compound & symmetry & method & remark & highest phonon wavenumber at q = 0 (without LO–TO splitting) [cm^-1] \\
\hline
BaYZn4 & Immm & GGA-PBEsol & without LO-TO splitting & 170 \\